Computed values

Crystal  System  Functional  Remark  Result
amorphous ternary oxide containing indium and gallium in a mole ratio of 1 to 5  Ga atom (bonded to 4 O; 3.47 Å from the defect) at an O vacancy holding one H (charge -1; as H on metal; the missing O was bonded to 3 Ga; nearest metals Ga at 1.4 Å, Ga at 1.9 Å, Ga at 2.0 Å, Ga at 3.2 Å and Ga at 3.5 Å)  r²SCAN  such values missed their lab check; a learned potential made the glass; metals trap two of the electrons, and in HSE06 such forms are almost never as stable as charge +1  quadrupole coupling C_Q of ⁷¹Ga -19.1 MHz; field-gradient asymmetry η 0.74
Si  gold-gallium pair (AuSi–GaSi), in its lowest form at each charge  HSE06  -  change in formation energy at a hydrostatic volume change of -1.5% (charge +1, Fermi level at the valence band top) 66 meV; change in formation energy at a hydrostatic volume change of +1.5% (charge +1, Fermi level at the valence band top) -66 meV; change in formation energy at -2% biaxial strain in the (001) plane in the most favourable orientation (charge +1, Fermi level at the valence band top) 64 meV; change in formation energy at +2% biaxial strain in the (001) plane in the most favourable orientation (charge +1, Fermi level at the valence band top) -49 meV; change in formation energy at -1% strain under uniaxial stress along [110] in the most favourable orientation (charge +1, Fermi level at the valence band top) 64 meV; change in formation energy at +1% strain under uniaxial stress along [110] in the most favourable orientation (charge +1, Fermi level at the valence band top) -59 meV